DFT results

According to r2SCAN+rVV10, (In, Y)-codoped w-AlN with In on 16.7% and Y on 16.7% of cation sites (0 GPa, one Al<sub>32</sub>In<sub>8</sub>Y<sub>8</sub>N<sub>48</sub> quasirandom supercell, spatially uniform +P to −P switching through P6_3/mmc) has a mean travel of the anions relative to the cations of 1.195 Å and an effective charge of an anion over its travel of -2.98 e. According to HSE06 hybrid DFT, an O vacancy decorated with 2 F atoms in the interfacial region of Al<sub>2</sub>O<sub>3</sub> on Al<sub>0.25</sub>Ga<sub>0.75</sub>N(0001) (Ga-face (0001) Al<sub>0.25</sub>Ga<sub>0.75</sub>N/a-Al<sub>2</sub>O<sub>3</sub> interface 1, 0.8 Å into the Al<sub>2</sub>O<sub>3</sub>) (remark: one site in one model; not checked against measurements) has a binding energy (positive if bound) relative to 2 separate atoms of interstitial F 5.2 Å into the amorphous Al2O3 (Fermi level at the CBM of Al0.25Ga0.75N) of -0.96 eV. At the r2SCAN with semicore states level, an O atom (bonded to 2 In and 1 Ga at 1.88 to 2.32 Å) in a-InGaO (In:Ga = 1:1) (quenched structure 7, no defects) (remark: such values missed their lab check; a learned potential made the glass) shows a quadrupole coupling C_Q of ¹⁷O of 7.24 MHz. At the r2SCAN with semicore states level, a Zn atom (bonded to 5 O at 2.01 to 2.39 Å) in a-InZnO (In:Zn = 2:1) (quenched structure 4, no defects) (remark: such values missed their lab check; a learned potential made the glass) shows a quadrupole coupling C_Q of ⁶⁷Zn of -11.1 MHz. At the PBE0-D3(BJ)//ωB97X-D3(BJ) level, the gas-phase formation of Ta(CH<sub>3</sub>O)<sub>2</sub>(CH<sub>3</sub>)Cl<sub>2</sub> and CH<sub>4</sub> from Ta(CH<sub>3</sub>O)(CH<sub>3</sub>)<sub>2</sub>Cl<sub>2</sub> and CH<sub>3</sub>OH by protonolysis (remark: the same calculation in ωB97M-V missed its lab check on activation energies) shows an activation enthalpy at 298 K (from separated reactants, singlet path) of 12.1 kJ/mol. According to DFT (PBEsol), silver solute at the Σ3[1-10](112) symmetrical tilt grain boundary in body-centered cubic tungsten (one solute per 0.74 nm² of boundary area) (remark: only its sign in r2SCAN was checked against measurements) has a Rice-Wang change in the work of separation per solute atom (negative if embrittling) (solute left where the cleavage finds it) of -1.69 eV. According to r2SCAN on HSE06 geometries, a nearest-neighbor La<sub>Zr</sub>–H<sub>i</sub> pair in m-ZrO<sub>2</sub> (charge -1, spin 1/2, about C1 symmetry, nucleus: Zr with 7 O at 2.14 to 2.23 Å and 1 H at 2.37 Å, with the most spin) (remark: not checked against measurements; this charge is never the stable one) has a quadrupole coupling eQVzz/h of ⁹¹Zr of -20.5 MHz. According to DFT-LDA, polar orthorhombic (Pca21) HfO2 with Ba on 3.12% of the cation sites and W on 3.12% of the cation sites (stress-free, one quasi-random Hf30BaWO64 cell) (remark: not checked against measurements) has a Hill bulk modulus of 218 GPa and a Hill shear modulus of 109 GPa. According to r2SCAN with HSE06 band edges, a Ru<sub>Sc</sub> center in cubic Sc<sub>2</sub>O<sub>3</sub> (Ia-3) (Wyckoff 8a site with 6 O neighbours, mean distance 2.12 Å, under the most favourable growth conditions, Δμ_Ru = 0 eV and Δμ_Sc = -6.96 eV relative to the elemental phases) (remark: the defect may not keep this charge in a larger cell; an unsure finite-size correction; not checked against measurements) has a formation energy with Fermi level at valence band top (charge +5) of -4.05 eV and a formation energy with Fermi level at valence band top (charge -5) of 26.43 eV. According to r2SCAN meta-GGA, an O atom (bonded to 3 Ga and 1 Zn; to 3 Ga without the defect; 3.95 Å from the defect) at an O vacancy holding two H (charge +2; as one H on metal and a hydroxyl; the missing O was bonded to 1 In, 1 Ga and 1 Zn; nearest metals Ga at 2.0 Å, In at 2.2 Å, Zn at 2.2 Å, Ga at 3.2 Å and Ga at 3.8 Å) in amorphous mixed oxide of indium, gallium and zinc in the atomic proportions 1:4:1 (remark: not checked against measurements; a learned potential made the glass; without the cell's charged background, about 0.2 eV higher per unit of positive charge; with the core hole its sign may differ) has an initial-state O 1s binding-energy shift (relative to its element's mean in the defect-free film) of 0.04 eV and an initial-state O 1s binding-energy shift (relative to the same atom without the defect) of 0.21 eV. At the ωB97M-V//r2SCAN+rVV10 level, the etch step *HfBr2 + HBr(g) → *HfBr2-Br + H (on 1 O), where Br is shared with Hf (HBr splitting its H-Br bond; once the site has reacted with 2 HBr) on clean m-HfO<sub>2</sub>(001) (lateral cell area of 1.06 nm²) (remark: not checked against measurements; other bonds change too; the product isn't quite the equation's; the surface is metastable, as it has a lower form) shows a reaction energy (from the separated reactants to the product) of -1.49 eV. At the HSE06//r2SCAN+rVV10 level, the reaction HF(g) → HF(surface, split or whole) on initially bare 4H-SiC(11-20) after adsorption of 14.9 HF per nm² (lateral cell area of 1.07 nm²) (remark: r2SCAN+rVV10 missed its lab check on metals; a rebuilt layer, which a real surface needn't reach) shows a mean reaction energy (from zero up to this coverage) of -2.58 eV and a mean reaction energy (from 11.2 per nm² up to this coverage) of -1.49 eV. According to HSE06 on r2SCAN geometries, a Zn atom (bonded to 5 O; 3.83 Å from the defect) at an O vacancy holding two H (charge 0; as two H on metals; the missing O was bonded to 2 In, 1 Ga and 1 Zn; nearest metals Zn at 1.7 Å, Ga at 2.0 Å, In at 2.8 Å, In at 2.8 Å and In at 3.2 Å) in amorphous mixed oxide of indium, gallium and zinc in the atomic proportions 3:2:1 (remark: such values missed their lab check; a learned potential made the glass; includes a lasting rearrangement of the glass) has a quadrupole coupling C_Q of ⁶⁷Zn of -23.7 MHz. At the r2SCAN+rVV10 level, the band of the Si-O stretch of OH bonded to Si (mixed with the bend of OH bonded to Si; motion of the slab's own bonds; the lower in wavenumber of 2 such; 3 modes per cell) at the reacting site after the step O-MoOCl3* + H → O-MoOCl2* + HCl (earlier: MoOCl4 binds at O-H and loses Cl as HCl) on hydroxylated α-cristobalite SiO<sub>2</sub>(101) (single silanols, 4.9 OH/nm²) (lateral cell size 1.6 nm²) (remark: the product may have lower forms) shows a mean length of the stretching bonds of 1.628 Å, a Cartesian force constant between the bond's two atoms (along the bond) of 26.6 eV/Å² and a share of the named motion in the band of 51 %. According to r2SCAN meta-GGA, a Ga atom (bonded to 4 O; 3.38 Å from the defect) at interstitial H (charge +1; as a hydroxyl; nearest metals Ga at 2.3 Å, Ga at 2.3 Å, Ga at 2.5 Å, Ga at 3.3 Å and Ga at 3.3 Å) in a-GaZnO (Ga:Zn = 5:1) (remark: not checked against measurements; a learned potential made the glass; without the cell's charged background, about 0.2 eV higher per unit of positive charge; with the core hole its sign may differ) has an initial-state Ga 1s binding-energy shift (relative to its element's mean in the defect-free film) of 0.43 eV and an initial-state Ga 1s binding-energy shift (relative to the same atom without the defect) of 0.08 eV. According to DFT (PBEsol), Nb (Im-3m) ([111] tensile deformation with full transverse and shear relaxation) has a true tensile stress (at 27.5% tensile strain) of 26.3 GPa.